Within r2SCAN+rVV10, the (100) surface plane of Ag₂TeS (Cmc2₁, orthorhombic) (slab thickness = 6.7 Å) (remark: doubtful: it includes the strain energy of another functional's geometry) is found to have a surface formation energy of 0.32 J/m^2.
The (112̄0) surface plane of Ga₂InN₂As (P3m1, trigonal) (slab thickness = 3.6 Å) was studied in HSE06, where its electron affinity χ equals 3.21 eV.
Within LDA, the (111) surface plane of Rh₃Ir (Pm3̄m, cubic) (slab thickness = 10.9 Å) (remark: doubtful: it includes the strain energy of another functional's geometry) is found to have a surface formation energy of 2.72 J/m^2.
ZnCd₃S₃Te (R3m, rhombohedral) was studied in PBEsol, where its Debye temperature from elastic constants equals 215.3 K.